Simulation summary

Q: What does DFT-r2SCAN give for an O atom (bonded to 1 In, 1 Ga and 1 Zn; 3.48 Å from the defect) at interstitial H (charge -1; as a hydroxyl; nearest metals Ga at 2.5 Å, Ga at 2.7 Å, In at 2.7 Å, Ga at 3.3 Å and Zn at 3.3 Å) in reduced-density amorphous InGaZnO$_4$ (ρ = 5.24 g cm⁻³) (remark: such values missed their lab check; a learned potential made the glass; metals trap two of the electrons, and in HSE06 such forms are almost never as stable as charge +1; includes a lasting rearrangement of the glass)?
A: The quadrupole coupling C_Q of ¹⁷O is 5.36 MHz and the field-gradient asymmetry η is 0.62.